SCAN+rVV10 gives orthorhombic WP a density of states within about 0.2 eV of the Fermi level of 0.354 states/eV per atom.
As measured, unstrained Fe (fcc, Fm-3m) has an ordered moment of 0.7 μB (for Fe, metastable fcc phase). MS-B86bl predicts that fcc Fe in Fm-3m, no. 225 (-0.5% [110] uniaxial strain) has a density of states within about 0.2 eV of the Fermi level of 0.909 states/eV per atom, a mean Fermi velocity of 4.040 10⁵ m/s, a spin polarisation near the Fermi level of -59.59 %, a largest spin moment on one atom of 2.666 μB, an energy relative to the unstrained cell of -25.71 meV/atom and a uniaxial stress, positive in tension of 8.423 GPa.
PBEsol gives MnPt2Ga in Fm-3m, no. 225 a density of states within about 0.2 eV of the Fermi level of 0.518 states/eV per atom, a mean Fermi velocity of 6.085 10⁵ m/s, a spin polarisation near the Fermi level of -19.47 % and a largest spin moment on one atom of 3.699 μB.
r2SCAN gives ZrRuSi in Imm2, no. 44 a density of states within about 0.2 eV of the Fermi level of 0.842 states/eV per atom and an energy relative to the Pnma structure of 264.6 meV/atom.
BLYP gives In4Bi in Cmce, no. 64 (remark: doubtful) a density of states within about 0.2 eV of the Fermi level of 0.444 states/eV per atom.
r2SCAN predicts that TiN2 in Pnnm, no. 58 (lattice fixed to that of RuN2) has a density of states within about 0.2 eV of the Fermi level of 0.108 states/eV per atom.
TASK gives Mg2HfBiO6 in R3, no. 146 (ε_biax = -1.2% in the (0001) plane) a density of states within about 0.2 eV of the Fermi level of 0.482 states/eV per atom.
BEEF-vdW predicts that HfTaV2C4 in C2/m, no. 12 (remark: doubtful: the average over energy may be far from the value at the Fermi level itself, and can even change the other way) has a density of states within about 0.2 eV of the Fermi level of 0.452 states/eV per atom.
PBEsol+SOC gives CrNi6Ge in P4/mmm, no. 123 a density of states within about 0.2 eV of the Fermi level of 0.945 states/eV per atom, a largest spin moment on one atom of 1.708 μB and a largest orbital moment on one atom, in size of 0.008 μB.
r2SCAN+rVV10 gives Mn3Fe2Co2 in R3m (+1% biaxial strain in the (0001) plane) a density of states within about 0.2 eV of the Fermi level of 1.447 states/eV per atom.
LDA gives SrCaCo4As4 in I422, no. 97 a density of states within about 0.2 eV of the Fermi level of 0.444 states/eV per atom.
r2SCAN predicts that Ti3Mo2 in R-3m, no. 166 has a density of states within about 0.2 eV of the Fermi level of 1.178 states/eV per atom.
rVV10 gives ZnPbTi4N2 in P-6m2 a density of states within about 0.2 eV of the Fermi level of 0.643 states/eV per atom.
HSE06 gives NiGe in C2/m, no. 12 (+1.5% (001) biaxial strain, out-of-plane dimension fixed) a density of states within about 0.2 eV of the Fermi level of 0.249 states/eV per atom, an energy relative to the unstrained cell of 6.340 meV/atom and a mean in-plane stress, positive in tension of 4.987 GPa.
PBEsol gives ScSiGe in Cmcm, no. 63 (remark: doubtful) a density of states within about 0.2 eV of the Fermi level of 0.375 states/eV per atom.
PBEsol predicts that Fe3PtPd2Ni2 in Amm2 (+1% biaxial strain in the (010) plane) has a density of states within about 0.2 eV of the Fermi level of 0.840 states/eV per atom, a spin polarisation near the Fermi level of -62.48 % and a largest spin moment on one atom of 2.990 μB.
r2SCAN+SOC gives Ta3Ti2W3 in Immm, no. 71 (+1.6% axial strain along [001] at fixed cross-section) a density of states within about 0.2 eV of the Fermi level of 0.975 states/eV per atom.
PBEsol gives Nb2TaC2 in C2/c, no. 15 a density of states within about 0.2 eV of the Fermi level of 0.377 states/eV per atom, a shear modulus (Hill average) of 147.8 GPa, a Young's modulus (Hill average) of 370.5 GPa, a Poisson's ratio (Hill average) of 0.254, a longitudinal speed of sound in a polycrystal of 6.644 km/s and a transverse speed of sound in a polycrystal of 3.818 km/s.
BEEF-vdW predicts that ZnP2 in R3m, no. 160 (ε_biax = -0.5% in the (11-20) plane) has a density of states within about 0.2 eV of the Fermi level of 0.345 states/eV per atom and a mean Fermi velocity of 8.848 10⁵ m/s.
PBEsol predicts that Re2Co2Pd2GaAl in P-4m2 has a density of states within about 0.2 eV of the Fermi level of 0.943 states/eV per atom, a spin polarisation near the Fermi level of 10.12 %, a shear modulus (Hill average) of 57.04 GPa, a Young's modulus (Hill average) of 158.2 GPa, an elastic constant C11 of 258.2 GPa and an elastic constant C12 of 209.0 GPa.
r2SCAN gives Zr2BiN in P63/mmc, no. 194 (lattice fixed to that of Zr2InN) a density of states within about 0.2 eV of the Fermi level of 0.497 states/eV per atom.
AM05 predicts that Ti3Fe4Ga in P4/mmm (+4.5% biaxial strain in the (001) plane, other dimensions held) (remark: doubtful) has a density of states within about 0.2 eV of the Fermi level of 0.886 states/eV per atom.
PBEsol gives LaCo2B2 in I4/mmm, no. 139 (+3% axial strain along [001] at fixed cross-section) a density of states within about 0.2 eV of the Fermi level of 0.462 states/eV per atom, an energy relative to the unstrained cell of 6.794 meV/atom and a uniaxial stress, positive in tension of 5.504 GPa.
LDA (VWN) predicts that V2Re7 in P-3m1, no. 164 (-2.4% (0001) biaxial strain, out-of-plane dimension fixed) has a density of states within about 0.2 eV of the Fermi level of 0.791 states/eV per atom.
PBEsol predicts that Ru9Pt in P-6m2, no. 187 (external pressure of 10 GPa) has a density of states within about 0.2 eV of the Fermi level of 0.819 states/eV per atom.
LDA predicts that Cu2MoCl6 in R-3, no. 148 (+1.5% (0001) biaxial strain, out-of-plane dimension fixed) has a density of states within about 0.2 eV of the Fermi level of 0.493 states/eV per atom, a spin polarisation near the Fermi level of 99.99 % and a largest spin moment on one atom of 1.645 μB.
LDA gives Ni3Mo2Al in P4/mmm, no. 123 a density of states within about 0.2 eV of the Fermi level of 0.825 states/eV per atom.
r2SCAN gives CoNiV2Sb4 in P-3m1 a density of states within about 0.2 eV of the Fermi level of 0.731 states/eV per atom.
OFR2 gives Nb3Au2 in I4/mmm, no. 139 (-3% [001] uniaxial strain) a density of states within about 0.2 eV of the Fermi level of 0.636 states/eV per atom, an energy relative to the unstrained cell of 11.23 meV/atom and a uniaxial stress, positive in tension of -6.971 GPa.
HSE06 predicts that Mn3Pt2Fe3 in R-3m (at 1.5 GPa) (remark: not the ground state; doubtful: the run may have ended in a false, metastable or unconverged electronic or spin state) has a density of states within about 0.2 eV of the Fermi level of 0.211 states/eV per atom, a spin polarisation near the Fermi level of 28.78 % and a largest spin moment on one atom of 3.911 μB.
PBEsol gives ScAgLi2 in Fm-3m, no. 225 a density of states within about 0.2 eV of the Fermi level of 1.314 states/eV per atom, a mean Fermi velocity of 2.577 10⁵ m/s, an elastic constant C11 of 34.58 GPa, an elastic constant C12 of 52.58 GPa and an elastic constant C44 of 15.45 GPa.
SOGGA gives Co4AgCu in Amm2, no. 38 a density of states within about 0.2 eV of the Fermi level of 1.042 states/eV per atom, a spin polarisation near the Fermi level of -69.03 % and a largest spin moment on one atom of 1.744 μB.